formula & space group & theory & result \\
\hline
Mg$_{2}$CuZn & Cmcm, #63 & r²SCAN & Zn–Zn nearest-neighbor distance 2.45 Å; shortest Cu–Zn distance 2.48 Å; shortest Mg–Cu distance 2.64 Å \\
LaZrNi$_{2}$As$_{2}$ & P$\bar{3}$m1, #164 & r²SCAN & shortest Ni–As distance 2.31 Å; shortest Zr–Ni distance 2.82 Å; shortest La–As distance 3.13 Å \\